DFT results

r2SCAN+SOC run on Sr2ZnCd3Ga2Si2 [C2] (remark: doubtful: it includes the strain energy of another functional's geometry) finished: heat of formation = -0.4 eV per atom
DFT-PBEsol run on MgPtZn [Pm] finished: electron-phonon resistivity at 300 K = 11 μΩ-cm
DFT-r2SCAN run on RbKPtF6 [P312] (remark: doubtful) finished: electron effective mass = 6.69 m_e
DFT-r2SCAN run on RuPt [P4/mmm] (remark: without LO-TO splitting) finished: ω_max(Γ) = 205 cm-1